{"formula": "B2 CoGa", "sg": "Pm-3m", "xc": "DFT-PBEsol", "D(E) averaged from about 0.2 eV below to about 0.2 eV above EF [states/eV per atom]": 0.705, "⟨vF⟩ [10⁵ m/s]": 2.647}